Simulation summary

[r²SCAN+rVV10] an NbOI2-type monolayer of HfOI2, in a form with no polar shift, on the polar form's lattice (remark: not checked against measurements; it has no polar well): total energy minus that of the polar form = 0.0 meV per 8-atom cell
[r²SCAN+rVV10] monolayer of TiOCl2 isostructural with NbOI2, zero polar displacement, variable-cell relaxed (remark: not checked against measurements): total energy minus that of the polar form = 116.01 meV per 8-atom cell
[r²SCAN+rVV10] an NbOI2-type monolayer of NbOClI (Cl and I on alternate bridges, with the metals paired across Cl), in a form with the cell's two metals shifted opposite ways, on the polar form's lattice (remark: not checked against measurements): total energy minus that of the polar form = 4.9 meV per 8-atom cell